Calculated properties

Within HSE06, Al2Ti2O7 (space group Fd-3m) is found to have a calculated band gap of 2.00 eV. TiSiO4 (space group I-4m2) was studied in HSE06 (remark: doubtful: it includes the strain energy of another functional's geometry), where its formation energy equals -2.95 eV/atom.